DFT results

crystal & symmetry & system & functional & result \\
\hline
TiS2 & R3m & on the lattice of TiSe2 & r²SCAN+D3(BJ) & lowest zone-centre optic mode frequency (negative when imaginary) 53.54 cm^-1 \\
trigonal indium gallium nitride (InGaN2) & P3m1, No. 156 & P = 3 GPa & DFT-PBEsol & lowest zone-centre optic mode frequency (negative when imaginary) 102.7 cm^-1; lattice thermal conductivity (κxx + κyy + κzz)/3 at 300 K 86.19 W/mK; phonon thermal conductivity perpendicular to the c-axis at 300 K 93.41 W/mK; phonon thermal conductivity along the c-axis at 300 K 71.73 W/mK; mean κ_lat of the monoisotopic crystal at T = 300 K 90.64 W/mK \\
PbCdSn2Se4 & P2/m & -1.5% uniaxial strain along [100] & DFT-PBEsol & lowest zone-centre optic mode frequency (negative when imaginary) 31.95 cm^-1 \\
trigonal NbPtS3Se & P3m1, No. 156 & - & r²SCAN+D3(BJ) & lowest zone-centre optic mode frequency (negative when imaginary) 18.43 cm^-1 \\
orthorhombic Sc-V compound ScV5 & Cmmm, No. 65 & - & DFT-PBEsol & lowest zone-centre optic mode frequency (negative when imaginary) 126.6 cm^-1 \\
tetragonal nickel aluminum boride (Ni8Al3B) & P422, No. 89 & - & DFT (r2SCAN) & lowest zone-centre optic mode frequency (negative when imaginary) 71.19 cm^-1 \\
rhombohedral La-Pt-Al compound LaPt4Al3 & R-3m, No. 166 & (11-20) in-plane biaxial strain of +1.5% & PET-OMat-S (machine-learned potential) & lowest zone-centre optic mode frequency (negative when imaginary) 58.42 cm^-1 \\
orthorhombic potassium lithium oxide (KLiO) & Cmce, No. 64 & [100]–[010] shear strain: +1.5% & DFT (r2SCAN) & lowest zone-centre optic mode frequency (negative when imaginary) 28.55 cm^-1; ⟨ε∞⟩ 2.836; static refractive index n(0) averaged over directions 1.684 \\